Calculated properties

| formula | system | theory | remark | result |
|---|---|---|---|---|
| C54-TiSi2(131), Si/Ti termination, with B in a subsurface interstitial site | lattice labelled with a < b < c, θ = 1.4 B atoms nm⁻², preferred site 2.15–4.3 Å deep | rev-vdW-DF2 | - | B z-coordinate relative to the top atoms of the clean slab (positive towards vacuum) -3.14 Å; distance between B and the closest Si atom 2.00 Å; distance between B and the closest Ti atom 2.43 Å; QTAIM charge of B -1.94 e |
| atomic boron incorporated interstitially just below the Si-terminated (011) facet of PtSi | with b < a < c, B loading of 1.3 atoms/nm², energetically preferred site 2.37 to 4.73 Å deep | rev-vdW-DF2 | a host atom moved far off its site | B z-coordinate relative to the top atoms of the clean slab (positive towards vacuum) -4.17 Å; distance between B and the closest Si atom 2.01 Å; distance between B and the closest Pt atom 2.11 Å; QTAIM charge of B -0.90 e |